Task: estimate the DFT (PBE) result for the (100) surface of monoclinic In1 N5 Sc2 Y2 [C2/m] (14.4 Å thick).
Answer: surface energy σ 2.59 J/m2

Task: estimate the DFT (PBE) result for the (010) surface of monoclinic Al6 Nb1 Ta1 [C2/m] (7.7 Å thick).
Answer: surface energy σ 2.00 J/m2